First-principles data

compound  case  theory  remark  ¹⁷O C_Q [MHz]
a-InGaZnO4 (cooling rate 3 K/ps)  O atom (bonded to 3 In and 1 Ga; 3.81 Å from the defect) at an O vacancy holding one H (charge -1; as H on metal; the missing O was bonded to 3 In; nearest metals In at 1.6 Å, In at 2.1 Å, In at 2.2 Å, Ga at 2.9 Å and Ga at 3.5 Å)  LAK on r2SCAN geometries  such values missed their lab check; a learned potential made the glass; metals trap two of the electrons, and in HSE06 such forms are almost never as stable as charge +1  2.13